With DFT (PBEsol), we obtain for interstitial Au in zinc-blende GaAs in F-43m (charge +1) (remark: rough, as an atom is too loosely held to be harmonic) an Au–As bond-stretching stiffness for each of the 3 As atoms closest to Au of 5.1 eV/Å² and an Au–Ga bond-stretching stiffness for each of the 3 Ga atoms closest to Au of 4.5 eV/Å². With rev-vdW-DF2, we obtain for a single Ge adatom on Si(111), with one F on each top Si atom (remark: not checked against measurements; the adatom is metastable, as it's lower once it enters or rearranges the surface; an idealized termination) an adsorption energy relative to the free atom (negative = bound) of -0.963 eV.